1. NaAu2N (P4/mmm): PBEsol bulk modulus 68 GPa
2. In5GaPAs5 (P3m1): GFN1-xTB (tight binding) (remark: without LO-TO splitting) highest zone-center phonon 324 cm⁻¹